Simulation summary

- monoclinic hafnium oxide (space group P2_1/c), interstitial Ag atom, spin-polarized, total moment 1 μB at charge state +2 and 0 μB at charge state +1: DD-r²SCAN (remark: one vibration describes it poorly; such values missed their lab check) S_HR in charge state +2, from the geometry of charge state +1 89, energy of the effective phonon mode at charge +2, 1D configuration coordinate for the +2/+1 transition 14 meV, S_HR in charge state +1, from the geometry of charge state +2 83, energy of the effective phonon mode at charge +1, 1D configuration coordinate for the +2/+1 transition 16 meV, full width at half maximum of the emission band at 0 K for electron capture at charge +2 0.41 eV